Within PBEsol, tetragonal Zr₂SrBaO₆ (P4/mmm, No. 123) is found to have an atomic volume of 14 Å^3/atom.

Within r2SCAN, tetragonal Ni₃Mg₂Ba (P4/mmm, No. 123) is found to have an atomic volume of 18 Å^3/atom.